First-principles data

Task: estimate the PBEsol+DMFT result for iron digermanide (FeGe₂) (I4/mcm) (-1.5% uniaxial strain along [001]).
Answer: maximum long-time d-shell magnetic moment in the paramagnetic phase 0.934 μ_B, max. d-shell μ_inst 1.893 μ_B and m*/m_band 2.665

Q: What does r2SCAN meta-GGA give for MgPbP2 (I-42d)?
A: The V/N is 26.4 Å³ per atom.